crystal, symmetry, theory, result
YbNaAs2O7, "C2, no. 5", r2SCAN shifted to the HSE06 gap, 589 nm refractive index along an indicatrix axis inclined at 20° to a 1.60; n(589 nm) at 32° from c 1.62; RI at 589 nm (along b) 1.63
Y3CAs, Cmcm, r2SCAN, Y-4d N(EF) per eV per Y atom 0.64; C-2p N(EF) per eV per C atom 0.091; As-4s N(EF) per eV per As atom 0.003; As-4p N(EF) per eV per As atom 0.048
PbCs2F6, "P-3m1, no. 164", r2SCAN shifted to the HSE06 gap, zero-frequency electronic refractive index 1.55; ε_inf 2.41; n(589 nm) 1.57; long-wavelength Δn 0.019; birefringence (λ = 589 nm) 0.019; Vd 53
Co2Zr4Hf3, "C2/m, no. 12", r2SCAN, average Bader charge of Hf 0.54 e; average Bader charge of Zr 0.60 e; average Bader charge of Co -2.01 e